First-principles data

compound  space group  theory  number of 5s electrons per indium atom in filled states  band center ε_5s − EF of occupied In states [eV]  number of 5p electrons per indium atom in filled states  band center ε_5p − EF of occupied In states [eV]  number of 4s electrons per gallium atom in filled states  band center ε_4s − EF of occupied Ga states [eV]
ordered SrIn₀.₅Ga₁.₅  Cm, monoclinic  DFT-r2SCAN  1.2  -6.04  2.4  -2.69  1.2  -6.55